Computed values

Q: What does B2GP-PLYP-D3(BJ)//ωB97X-D3(BJ) give for the SiCl₃CH₂SiCl₂ + Cl channel of gas-phase CH₂(SiCl₃)₂ dissociation (parent molecule: bis(trichlorosilyl)methane) (remark: not checked against measurements)?
A: The energy required to break the bond at T = 0 K is 4.70 eV.